Computed values

Formula	Space group	System	expt.	Theory	Remark	Result
CuAl$_5$	P$\bar{3}$m1	-	-	r2SCAN	-	atomic volume 15.1 Å3/atom
PbCu2O3	Cmmm	-	-	r²SCAN-L	-	E$_{form}$ -0.83 eV/atom
Li$_3$Au	Fm$\bar{3}$m	-	-	PBEsol	-	electronic DOS in a window of about ±0.2 eV centered on the Fermi energy 0.330 states/eV per atom; avg. Fermi velocity v$_F$ 7.260 10⁵ m/s; polarization-averaged intraband plasma energy 5.917 eV; bulk resistivity × MFP, directional mean 12.39 10⁻¹⁶ Ω m²
Ca2PtGaN	P4/mmm	-	-	vdW-DF-cx	-	calculated bandgap energy 0.00 eV
Sr2Ag2AsPO8	Amm2	-	-	TPSS	doubtful: it includes the strain energy of another functional's geometry	E$_{form}$ -1.88 eV/atom
Ag$_2$ZnSiS$_4$	Pmn2$_1$	-2% (001) biaxial strain	-	PBEsol+D3	-	strain energy 5.440 meV per atom; mean in-plane stress σ$_∥$ (positive = tensile) -2.269 GPa
Ca$_4$Sc$_2$Ga$_4$O$_{13}$	I$\bar{4}$2m	-	-	PBEsol	-	total (electronic + ionic) dielectric constant 7.2
BeCd$_3$Te$_3$Se	R3m	-	-	BEEF-vdW	-	bulk modulus K 39 GPa
RbCaCO$_3$F	P$\bar{6}$m2	-	-	r2SCAN	doubtful	hole conductivity effective mass (directional harmonic mean) 1.611 m0
Cu2FeCl4	I-42m	-	-	MACE-MPA-0 (machine-learned potential)	-	atomic volume 23.4 Å3/atom
Sr$_5$Sb$_2$OTe	P4/mmm	-	-	PBEsol	-	atomic volume 31.5 Å3/atom
NiPt$_5$Fe$_2$	I4/mmm	-	-	HSE06	-	calculated bandgap energy 0.00 eV
Ti$_4$GaGeN$_2$	P$\bar{6}$m2	-	-	LDA	-	atomic volume 12.3 Å3/atom
rhombohedral AlF$_3$	-	-	band gap = 11.0 eV (approximate value)	GW (G₀W₀@PBEsol)	-	calculated bandgap energy 12.66 eV
La4Te2Se2HF3	Cm	-	-	PBEsol	doubtful	total (electronic + ionic) dielectric constant 16.7
Sc2HfGa5	I4mm	-	-	HSE06	-	calculated bandgap energy 0.00 eV
Sr$_4$MgS$_5$	I4/mmm	-	-	PET-MAD-S 1.6 (machine-learned potential)	without LO-TO splitting	highest Γ-point phonon frequency 356 cm-1
Nb$_6$IrNi	Pm$\bar{3}$	-	-	MACE-MPA-0 (machine-learned potential)	-	bulk modulus K 204 GPa
Mg2PtZn3	R-3m	-	-	r2SCAN	-	lowest optical-branch frequency at the BZ center (negative for an imaginary mode) 75.85 cm-1
MgCd$_4$Se$_5$	R3m	+2.4% (0001) biaxial strain	-	HISS	-	calculated minimum vertical band gap 2.017 eV; strain energy 9.278 meV per atom; mean in-plane stress σ$_∥$ (positive = tensile) 2.171 GPa
Cu$_3$In$_2$GaTe$_6$	Cm	-	-	LDA	-	electronic DOS in a window of about ±0.4 eV centered on the Fermi energy 0.170 states/eV per atom
modified-fluorite RuO$_2$	-	-	-	r2SCAN	-	lowest optical-branch frequency at the BZ center (negative for an imaginary mode) 214.9 cm-1
FeAl	Imma	-	-	LDA	-	magnetization M 0.84 Bohr magnetons per atom
Hg2Cd3S2Te3	Imm2	-	-	HISS	-	calculated minimum vertical band gap 0.958 eV; hole conductivity effective mass (directional harmonic mean) 0.230 m0